DFT results

At the HSE06 level, the (110) surface of ScInMnSe3 (Cmcm) (11.1 Å film) (remark: not the ground state) shows a magnetic moment of 0.83 μB/atom. At the r2SCAN level, a thin (11-20)-oriented layer of PdScSi (approximately 11 Å thick, indexed in the ordered unit cell, with Ni on the outermost Pd sites) shows a density of states within about 0.2 eV of the Fermi level of 0.460 states/eV per atom. At the PBEsol+D3(BJ) level, a sheet of Bi2Sb4SeTe8 (C2/m) (1 layer) (remark: doubtful: it includes the strain energy of another functional's geometry) shows a formation energy of -0.02 eV/atom. According to HISS, the CdC4N2H4Cl2 (100) surface (C2/m, monoclinic) (5.8 Å thin film) has an electron affinity of 3.60 eV.